RPBE on rescaled r2SCAN geometries gives Br trapped at a vacancy in Cu in Fm-3m (remark: not checked against measurements; the small cell strains the interstitial, raising its energy) a common logarithm of the vacancy content per matrix atom that puts half of the Br in Br–vacancy complexes at 100 °C of -51.2, a common logarithm of the vacancy content per matrix atom that puts half of the Br in Br–vacancy complexes at 400 °C of -27.9 and a common logarithm of the vacancy content per matrix atom that puts half of the Br in Br–vacancy complexes at 800 °C of -17.2.